{"formula": "Br5 Cl2 Cs3 Tl2", "sg": "I4/mmm", "xc": "r2SCAN+rVV10", "daylight through a 10 nm film [%]": 86, "width of hyperbolic range [eV]": 0.49, "mean interband ε2 from 800 to 2500 nm": 1.2}